DFT results

According to RPBE ΔSCF on r2SCAN+rVV10 geometries, a surface Co atom (bonded to 9 Co, and to Si of the adsorbate; level with the adsorbate-free surface's top heavy atom; one of 3 alike) beside reacted SiMe3Cl (split into C2H6Si (on Co), CH3 (on Co) and Cl (on Co)) on adsorbate-free Co(0001) (areal coverage of 1.19 per square nanometer) (remark: its lab check passed, but had no case like this; other products may be lower; about the mean of a spin-split line) has a cobalt 2p3/2 core-electron binding energy shift (ΔCEBE) from the same level in the substrate of -0.05 eV. At the RPBE ΔSCF on r2SCAN+rVV10 geometries level, a surface Co atom (bonded to 7 Si, and to Al of the adsorbate; 0.6 Å below the adsorbate-free surface's top heavy atom) beside intact adsorbed AlMe2Cl on CoSi$_2$(111) without adsorbates, its outer trilayer consisting of one Co plane between two Si planes (areal coverage of 0.91 per square nanometer) (remark: its lab check passed, but had no case like this; at best metastable, as a reacted form is lower) shows a cobalt 2p3/2 core-electron binding energy shift (ΔCEBE) from the same level in the substrate of -0.01 eV.